[DFT-PBEsol] Be3LaYAs4 in No. 187 (remark: doubtful: the cell and its end members may not have kept one structure): excess enthalpy over a mechanical mixture of P-6m2 Be3La2As4 and P-6m2 Be3Y2As4 = 21.99 meV/atom